Calculated properties

orthorhombic molybdenum mononitride [Pnma, #62], Cl bound to the Mo vacancy, Cl environment: 5 Mo + 6 N, off-lattice host N / RPBE on rescaled r2SCAN geometries (remark: not checked against measurements; the small cell strains the interstitial, raising its energy) / Eb of interstitial Cl to the vacancy (no ZPE, Eb > 0 for attraction) 1.91 eV / Cl–vacancy binding energy (relative to interstitial Cl, positive for attraction, with r2SCAN ZPE correction) 1.92 eV